Calculated properties

| Formula | Space group | Functional | Superconducting temperature by isotropic Eliashberg theory [K] |
|---|---|---|---|
| SrZn2Al2 | I4/mmm | isotropic Eliashberg theory in PBEsol | 0.0 |